DFT results

With DD-PBE0 on HSE06 geometries, we obtain for a Ta-on-Si substitution in 4H-silicon carbide (4H polytype, charge -1, spin 1, on the quasi-cubic site of Si, about C3v symmetry, nucleus: Si with 4 C at 1.84 to 1.92 Å, 2.89 Å from the atom with the most spin, mean of 3 alike) (remark: the isotropic part lacks core polarization) a ²⁹Si Fermi contact term of -27.0 MHz and an anisotropic ²⁹Si hyperfine constant b (A∥ = a + 2b) of -0.34 MHz.
Calculations on a pair made of a substitutional In atom and a Ni interstitial defect in Si (silicon) (charge 0, spin 1/2, about Cs symmetry, nucleus: Si with 4 Si at 2.33 to 2.45 Å and 1 Ni at 2.37 Å, 2.37 Å from the atom with the most spin, mean of 2 alike) with hybrid DFT (HSE06) (remark: the isotropic part lacks core polarization) yield a ²⁹Si Fermi contact term of 14.4 MHz and an anisotropic ²⁹Si hyperfine constant b (A∥ = a + 2b) of 1.41 MHz.